First-principles data

Compound, Symmetry, Method, Result
Mg2Si5N8, Cc, "diffusion Monte Carlo on cohesion (with LDA's fixed nodes, against r2SCAN)", correction by diffusion Monte Carlo to the cohesive energy 0.01 eV per atom
Al1 Ge1 Ni6, #123, DFT-r2SCAN, shear modulus 104 GPa; Young's modulus 268 GPa
Ru3Al2Ge4, Cmcm, DFT-r2SCAN, bulk modulus 178 GPa
C2/c ferrous metasilicate clinopyroxene, -, DFT-HSE06, largest atomic moment 3.51 μB; magnetisation 0.00 T; lead of parallel spins over the best other order -1 meV per magnetic atom